DFT results

Calculations on Bi7TcSb24Se48 (P1) with r2SCAN+rVV10 yield a bulk modulus of 27 GPa.